Simulation summary

r²SCAN+rVV10 run on Hf(OMe)4 adsorbed on bare Mo(110), adsorbed without dissociation, 0.89/nm² finished: Q_Bader(adsorbate), net = -0.49 e, work function change upon adsorption = -1.15 eV
r²SCAN+rVV10 run on NEt3 adsorbed on dried amorphous SiO2, with strained, exposed Si and 1.4 free OH per nm², adsorbed without dissociation, 0.69/nm² (remark: one small patch, and a learned potential made the glass; the surface is metastable, as it has a lower form) finished: Q_Bader(adsorbate), net = 0.08 e, adsorbate-induced shift of the vacuum level = -1.14 eV
rev-vdW-DF2 run on SiICH2CHCH2 adsorbate on a Ni/Si-terminated NiSi(010) slab (bulk axes b < a < c) finished: adsorbate net charge from Bader charge analysis = -1.12 e, ΔWF on adsorption, 1.16 nm² per adsorbate = -0.46 eV, highest-frequency harmonic mode of the adsorbate = 2997 cm-1
r²SCAN+rVV10 run on ZrCp(NMe2)3 adsorbed on bare rutile SnO2(110), coverage 0.78 per nm², intact (remark: partly dissociated, with a bond stretched by over 18%) finished: Q_Bader(adsorbate), net = 0.65 e, adsorbate-induced shift of the vacuum level = -1.84 eV
rev-vdW-DF2 run on CH3N(C)CHCH on the Al/Co-terminated (110) surface of CoAl (remark: the program warned about an electronic state) finished: adsorbate net charge from Bader charge analysis = -1.33 e, ΔWF on adsorption, 0.91 nm² per adsorbate = -1.15 eV, highest-frequency harmonic mode of the adsorbate = 3071 cm-1
rev-vdW-DF2 run on NH2 on EtCp-precovered Rh(111) (1.9 EtCp/nm²), lateral cell area: 1.57 nm² finished: adsorbate net charge from Bader charge analysis = -0.27 e, adsorption-induced work function change = -0.13 eV, highest-frequency harmonic mode of the adsorbate = 3431 cm-1
r²SCAN+rVV10 run on HCOOH on the TiN(111) surface passivated by a complete layer of NH where the next N layer would be, adsorbed without dissociation, 1.08/nm² (remark: an idealized termination) finished: Q_Bader(adsorbate), net = -0.05 e, work function change upon adsorption = 0.34 eV
r²SCAN+rVV10 run on SiMe2Cl2 adsorbed on Ru(0001), with a quarter layer of O in hcp hollows (2×2), adsorbed without dissociation, 0.99/nm² (remark: at best metastable, as a reacted form is lower in r2SCAN+rVV10) finished: Q_Bader(adsorbate), net = 0.06 e, work function change upon adsorption = -0.57 eV
rev-vdW-DF2 run on adsorbed Ta(CH3NCH2) on ε-TaN(10-11) (N termination) finished: adsorbate net charge from Bader charge analysis = 0.62 e, ΔWF on adsorption, 1.12 nm² per adsorbate = -0.50 eV, highest-frequency harmonic mode of the adsorbate = 3010 cm-1
rev-vdW-DF2 run on CH2NC(CH3)NCH2 adsorbed on Ni-terminated δ-Ni2Si(100) (axes b < a < c) finished: adsorbate net charge from Bader charge analysis = -0.90 e, ΔWF on adsorption, 1.05 nm² per adsorbate = -0.80 eV, highest-frequency harmonic mode of the adsorbate = 3052 cm-1
rev-vdW-DF2 run on Mo(N(CH3)2)(NH3) adsorbed on Mo/N-terminated β-Mo2N(001) finished: adsorbate net charge from Bader charge analysis = 0.05 e, ΔWF on adsorption, 1.08 nm² per adsorbate = -1.16 eV, highest-frequency harmonic mode of the adsorbate = 3419 cm-1
r²SCAN+rVV10 run on aniline adsorbed on β-Si3N4(0001) with 6.0 OH and 6.0 NH per nm², adsorbed without dissociation, 0.67/nm² (remark: the surface is metastable, as it has a lower form) finished: Q_Bader(adsorbate), net = 0.04 e, adsorbate-induced shift of the vacuum level = -0.16 eV
rev-vdW-DF2 run on Ir(acac) adsorbed on Ir(211), acac: acetylacetonate finished: adsorbate net charge from Bader charge analysis = -0.19 e, ΔWF on adsorption, 1.09 nm² per adsorbate = -1.10 eV, highest-frequency harmonic mode of the adsorbate = 3061 cm-1
r²SCAN+rVV10 run on AlEt3 adsorbed on bare InP(110), adsorbed without dissociation, 0.68/nm² finished: Q_Bader(adsorbate), net = 0.07 e, adsorbate-induced shift of the vacuum level = -0.04 eV
r²SCAN+rVV10 run on N2 adsorption complex on OH-covered amorphous InGaZnO4, with 6.9 OH groups/nm², adsorbed without dissociation, 0.86/nm² (remark: one small patch, and a learned potential made the glass; the surface is metastable, as it has a lower form) finished: Q_Bader(adsorbate), net = 0.00 e, adsorbate-induced shift of the vacuum level = -0.02 eV
rev-vdW-DF2 run on CH2CCCCH adsorbed on Co/Si-terminated CoSi2(110) finished: adsorbate net charge from Bader charge analysis = -2.61 e, ΔWF on adsorption, 1.21 nm² per adsorbate = -0.29 eV, highest-frequency harmonic mode of the adsorbate = 3101 cm-1